Computed values

Formula; Space group; Method; Result
MnAgH2Cl8; C2/m; r2SCAN+U+rVV10 shifted to the HSE06 gap; "refractive index along the c axis at 589 nm 0.87; index of refraction at 589 nm approximately perpendicular to the bc-plane 2.01; RI (λ = 589 nm, close to the ac-plane normal) 2.39"
C2H2ClN3; Pca21; r2SCAN+rVV10 shifted to the HSE06 gap; "refractive index n along [100] at λ = 589 nm 1.78; refractive index n_b at 589 nm 1.57; refractive index along the c axis at 589 nm 1.87"
VPbRbO4; P21/m; r2SCAN shifted to the HSE06 gap; "index of refraction at 589 nm for light polarized 31° from the c-axis 1.90; refractive index n_b at 589 nm 1.94; 589 nm refractive index along an indicatrix axis inclined at 12° to a 1.99"
NaHS3; P21; r2SCAN shifted to the HSE06 gap; "index of refraction at 589 nm for light polarized 6° from the c-axis 2.02; index of refraction at 589 nm approximately perpendicular to the bc-plane 2.30; refractive index n_b at 589 nm 2.33"
W3CeCs2O12; R-3m; r2SCAN shifted to the HSE06 gap; "refractive index for 589 nm light polarised normal to the c axis 2.21; refractive index along the c axis at 589 nm 2.32"
CuLu3O6; P-1; r2SCAN shifted to the HSE06 gap; "589 nm refractive index along an indicatrix axis inclined at 33° to a 2.06; index of refraction at 589 nm for light polarized 33° from the c-axis 2.73; index of refraction at 27° to the b-axis for a wavelength of 589 nm 2.76"
C8H6AgN3O2; P21/c; r2SCAN+rVV10 shifted to the HSE06 gap; "refractive index n_b at 589 nm 1.77; RI (λ = 589 nm, ⊥ ab plane) 1.82; refractive index n along [100] at λ = 589 nm 2.03"
BiMgInBr6; P-31c; r2SCAN shifted to the HSE06 gap with spin–orbit coupling; "refractive index for 589 nm light polarised normal to the c axis 2.59; refractive index along the c axis at 589 nm 2.55"
beta-sodium manganese pyrophosphate; -; r2SCAN+U shifted to the HSE06 gap; "589 nm refractive index along an indicatrix axis inclined at 36° to a 1.58; index of refraction at 33° to the b-axis for a wavelength of 589 nm 1.59; index of refraction at 589 nm for light polarized 56° from the c-axis 1.59"
CH6BeCl3P; Pc; r2SCAN+rVV10 shifted to the HSE06 gap; "index of refraction at 589 nm approximately perpendicular to the bc-plane 1.69; refractive index n_b at 589 nm 1.69; index of refraction at 589 nm for light polarized 4° from the c-axis 1.70"
V5TlS8; Cm; r2SCAN shifted to the HSE06 gap; "refractive index n_b at 589 nm 3.07; index of refraction at 589 nm for light polarized 23° from the c-axis 3.32; 589 nm refractive index along an indicatrix axis inclined at 38° to a 3.73"
VLiO2Cl2; P21; r2SCAN shifted to the HSE06 gap; "index of refraction at 589 nm for light polarized 34° from the c-axis 2.03; 589 nm refractive index along an indicatrix axis inclined at 11° to a 2.40; refractive index n_b at 589 nm 2.67"
UI2F; R3m; r2SCAN+rVV10 shifted to the HSE06 gap; "refractive index for 589 nm light polarised normal to the c axis 2.44; refractive index along the c axis at 589 nm 2.24"
C16H20MnN10O4S2; P-1; r2SCAN+rVV10 shifted to the HSE06 gap; "index of refraction at 589 nm for light polarized 52° from the c-axis 1.51; index of refraction at 589 nm for light polarized 57° from the c-axis 1.83; 589 nm refractive index along an indicatrix axis inclined at 32° to a 2.11"
PtRuO4; I41md; r2SCAN shifted to the HSE06 gap; "refractive index for 589 nm light polarised normal to the c axis 4.18; refractive index along the c axis at 589 nm 4.09"
Cd2Br3F; C2/m; r2SCAN+rVV10 shifted to the HSE06 gap; "589 nm index of refraction with vibration direction nearly normal to (001) 1.87; 589 nm refractive index along an indicatrix axis inclined at 9° to a 1.89; refractive index n_b at 589 nm 1.89"